Simulation summary

Cs3MgCl5 in I4/mcm / r2SCAN+rVV10 / D$_{calc}$: 3.28 g cm⁻³ / energy above the convex hull of competing phases: 17 meV per atom / energy of cohesion: 3.52 eV atom⁻¹
O3-NaScO$_{2}$ / DFT-r2SCAN / D$_{calc}$: 3.58 g cm⁻³ / energy above the convex hull of competing phases: -197 meV per atom / energy of cohesion: 5.81 eV atom⁻¹
CsS2 in P1 / r2SCAN+rVV10 / D$_{calc}$: 3.34 g cm⁻³ / energy of cohesion: 3.16 eV atom⁻¹
tetragonal LiBa$_{2}$LuSi$_{2}$ in P-4m2 / r2SCAN+rVV10 / D$_{calc}$: 4.94 g cm⁻³ / energy above the convex hull of competing phases: 10 meV per atom / energy of cohesion: 3.92 eV atom⁻¹ / D(E$_{F}$): 0.03 per eV per atom
cubic antiperovskite Ni$_{3}$ZnN / DFT-r2SCAN / D$_{calc}$: 8.21 g cm⁻³ / energy above the convex hull of competing phases: -8 meV per atom / energy of cohesion: 4.22 eV atom⁻¹ / D(E$_{F}$): 0.48 per eV per atom
Ti3IrGa5 in P-62m / DFT-r2SCAN / D$_{calc}$: 8.04 g cm⁻³ / energy of cohesion: 4.47 eV atom⁻¹ / D(E$_{F}$): 0.368 per eV per atom
rhombohedral PbTiF$_{6}$ in R-3m / DFT-r2SCAN / D$_{calc}$: 5.79 g cm⁻³ / energy above the convex hull of competing phases: -24 meV per atom / energy of cohesion: 4.88 eV atom⁻¹
alpha-lithium aluminium oxide / DFT-r2SCAN / D$_{calc}$: 3.43 g cm⁻³ / energy above the convex hull of competing phases: -86 meV per atom / energy of cohesion: 5.68 eV atom⁻¹ [experimental value: density 3.401 g/cm³ (α)]
orthorhombic SmCdSn in Pnma / DFT-r2SCAN / D$_{calc}$: 8.14 g cm⁻³ / energy above the convex hull of competing phases: 32 meV per atom / D(E$_{F}$): 0.55 per eV per atom
tetragonal Li$_5$RbO$_3$ in No. 123 / DFT-PBE / D$_{calc}$: 2.76 g cm⁻³ / energy above the convex hull of competing phases: 100 meV per atom / energy of cohesion: 3.60 eV atom⁻¹
monoclinic LiP (lithium monophosphide) in P2$_{1}$/c / DFT-r2SCAN / D$_{calc}$: 2.01 g cm⁻³ / energy above the convex hull of competing phases: -8 meV per atom / energy of cohesion: 3.09 eV atom⁻¹ [experimental value: density 2.022 g/cm³ (LiAs type, single crystal, X-ray density, X-ray diffraction)]
orthorhombic Y$_{2}$ThTe$_{3}$ in Immm / r2SCAN+rVV10 / D$_{calc}$: 7.39 g cm⁻³ / energy above the convex hull of competing phases: 75 meV per atom / energy of cohesion: 5.18 eV atom⁻¹ / D(E$_{F}$): 0.69 per eV per atom
hexagonal LaIr$_{3}$B$_{2}$ in P6/mmm / DFT-r2SCAN / D$_{calc}$: 14.70 g cm⁻³ / energy above the convex hull of competing phases: 41 meV per atom / energy of cohesion: 6.97 eV atom⁻¹ / D(E$_{F}$): 0.33 per eV per atom
Bi2MgTiO6 in R3 / DFT-r2SCAN / D$_{calc}$: 7.72 g cm⁻³ / energy above the convex hull of competing phases: 14 meV per atom / energy of cohesion: 5.05 eV atom⁻¹
Rb3Li5GeO6 in Cccm / DFT-r2SCAN / D$_{calc}$: 3.74 g cm⁻³ / energy above the convex hull of competing phases: 48 meV per atom / energy of cohesion: 3.94 eV atom⁻¹
monoclinic ZnAlF$_{5}$ in C2/c / DFT-r2SCAN / D$_{calc}$: 3.90 g cm⁻³ / energy of cohesion: 4.63 eV atom⁻¹
tetragonal AuZr$_{5}$N$_{3}$ in P4/mmm / DFT-r2SCAN / D$_{calc}$: 8.51 g cm⁻³ / energy above the convex hull of competing phases: 48 meV per atom / energy of cohesion: 6.59 eV atom⁻¹ / D(E$_{F}$): 0.32 per eV per atom
cubic Na$_{3}$VO$_{4}$ (trisodium orthovanadate) in I-43m / DFT-r2SCAN / D$_{calc}$: 3.05 g cm⁻³ / energy above the convex hull of competing phases: 86 meV per atom / energy of cohesion: 4.67 eV atom⁻¹ [experimental value: Na3VO4 (cubic): density 2.722 g/cm³]
monoclinic RhSbF$_{8}$ in C2/m / r2SCAN+rVV10 / D$_{calc}$: 4.17 g cm⁻³ / energy above the convex hull of competing phases: 37 meV per atom / energy of cohesion: 3.73 eV atom⁻¹
AcGaSi in Cmcm / DFT-r2SCAN / D$_{calc}$: 7.34 g cm⁻³ / energy above the convex hull of competing phases: 15 meV per atom / energy of cohesion: 4.38 eV atom⁻¹ / D(E$_{F}$): 0.29 per eV per atom
monoclinic Re$_{3}$B in C2/m / DFT-PBEsol / D$_{calc}$: 19.31 g cm⁻³ / D(E$_{F}$): 0.53 per eV per atom [experimental value: Re3B (Cmcm): density 19.355 g/cm³ (X-ray)]
orthorhombic NbO$_{2}$Br (niobium dioxide bromide) in Cmcm / r2SCAN+rVV10 / D$_{calc}$: 4.97 g cm⁻³ / energy above the convex hull of competing phases: 5 meV per atom / energy of cohesion: 5.86 eV atom⁻¹
tetragonal ThAl$_{2}$Si$_{2}$ in I4/mmm / DFT-r2SCAN / D$_{calc}$: 6.15 g cm⁻³ / energy above the convex hull of competing phases: 45 meV per atom / energy of cohesion: 4.83 eV atom⁻¹ / D(E$_{F}$): 0.64 per eV per atom
CsRbCu4O3 in C2/m, no spin / r2SCAN+rVV10 / D$_{calc}$: 4.63 g cm⁻³ / energy of cohesion: 3.82 eV atom⁻¹